magnesium cadmium telluride (MgCd3Te4) [Amm2]
functional: r2SCAN
RMS displacement per Cartesian direction of Mg atoms at 0 K: 6.4 pm
RMS displacement per Cartesian direction of Mg atoms at 300 K: 14.3 pm
RMS displacement per Cartesian direction of Cd atoms at 0 K: 4.9 pm
RMS displacement per Cartesian direction of Cd atoms at 300 K: 15.4 pm
RMS displacement per Cartesian direction of Te atoms at 0 K: 4.3 pm
RMS displacement per Cartesian direction of Te atoms at 300 K: 13.2 pm

Te2Se [R3m]
functional: HSE06 + spin-orbit coupling
σ_a/τ (undoped, 300 K): 0.00083 ×10¹⁸ per Ω m s
σ_a/τ (undoped, 600 K): 0.15 ×10¹⁸ per Ω m s
σ_a/τ (undoped, 900 K): 1.2 ×10¹⁸ per Ω m s
intrinsic electrical conductivity in the c direction divided by the relaxation time at 300 K: 0.00047 ×10¹⁸ per Ω m s
intrinsic electrical conductivity in the c direction divided by the relaxation time at 600 K: 0.077 ×10¹⁸ per Ω m s
intrinsic electrical conductivity in the c direction divided by the relaxation time at 900 K: 0.59 ×10¹⁸ per Ω m s

rock-salt CeN
functional: r2SCAN
high-frequency edge of the phonon DOS: 349 1/cm
DOS-weighted average phonon frequency ω_av: 212 1/cm
T_D derived from the average phonon frequency: 407 K
widest phononic band gap: 39 1/cm
zero-point energy (ZPE): 39.5 meV per atom
constant-volume specific heat capacity at 298 K: 0.294 J/g·K

barium niobium vanadium oxide (Ba3Nb2VO9) [P-3m1]
functional: r2SCAN+U
E_form: -3.21 eV/atom

potassium manganese oxide (KMnO4) [Pnma], electrons in the conduction band
functional: r2SCAN + spin-orbit coupling
remark: The electrons are so heavy that they may hop rather than move in bands, which the calculation assumes
thermopower at 300 K for a doping level of 1e+18 cm⁻³: -778 uV/K
thermopower at 300 K for a doping level of 1e+19 cm⁻³: -579 uV/K
thermopower at 300 K for a doping level of 1e+20 cm⁻³: -381 uV/K
thermopower at 300 K for a doping level of 1e+21 cm⁻³: -186 uV/K

barium strontium uranium oxide (Ba2SrUO6) [P2_1/c]
functional: r2SCAN
mean atomic volume: 17.4 Å^3/atom

yttrium vanadium oxide (Y3VO6) [R-3]
functional: r2SCAN+U
√⟨u²⟩ per Cartesian component for Y at 0 K: 0.034 angstrom
√⟨u²⟩ per Cartesian component for V at 0 K: 0.038 angstrom
√⟨u²⟩ per Cartesian component for O at 0 K: 0.056 angstrom

C8H8BF2LiN2O4 [P2_1/m], electrons in the conduction band
functional: r2SCAN + spin-orbit coupling
remark: The electrons are so heavy that they may hop rather than move in bands, which the calculation assumes
thermopower at 900 K for a doping level of 1e+18 cm⁻³: -769 uV/K
thermopower at 900 K for a doping level of 1e+19 cm⁻³: -570 uV/K
thermopower at 900 K for a doping level of 1e+20 cm⁻³: -371 uV/K
thermopower at 900 K for a doping level of 1e+21 cm⁻³: -162 uV/K